DFT results

GGA-PBEsol run on Li2PbPH (Cmcm) finished: cell volume per atom = 15.3 Å^3/atom
GGA-PBEsol run on Ag4O4STe (P2_13, cubic), at 20 gigapascals finished: harmonic mean of the directional hole effective masses = 2.087 mₑ